Task: estimate the r2SCAN+U result for triclinic Li3MnNi3O8 in P-1, #2.
Answer: electron mass (at 6° from b) 2.1 m_e, electron mass (at 20° from the normal to the ab plane) 14 m_e and electron mass (at 15° from the normal to the bc plane) 24 m_e

Task: estimate the r2SCAN result for monoclinic Hf2TiZr4 in C2/m, #12.
Answer: bulk modulus 91 GPa

Q: What does r2SCAN give for orthorhombic NiSiTi?
A: The nearest neighbours (Ni–Si) is 2.29 Å and the nearest neighbours (Ti–Si) is 2.57 Å.

Task: estimate the r2SCAN result for SrCuAu in P-6m2.
Answer: plasma frequency 5.09 eV, rms Fermi velocity 8.41 ×10⁵ m/s, resistivity times mean free path 16.5 ×10⁻¹⁶ Ω m², lowest plasma frequency 4.06 eV, highest plasma frequency 5.54 eV and resistivity times mean free path along best axis 14.4 ×10⁻¹⁶ Ω m²

Q: What does r2SCAN give for hexagonal CuGaTi in P6_3/mmc, #194?
A: The nearest neighbours (Cu–Ga) is 2.40 Å and the nearest neighbours (Ti–Cu) is 2.80 Å.

Task: estimate the r2SCAN result for orthorhombic BaIr2Si2 in Fddd, #70.
Answer: mean interband ε2 from 800 to 2500 nm 25

Task: estimate the HSE06 result for KN2SO2F5 in P21/m.
Answer: theoretical band gap 5.49 eV

Q: What does r2SCAN give for orthorhombic CaMg5Pt2 in Immm, #71?
A: The bulk modulus is 55 GPa.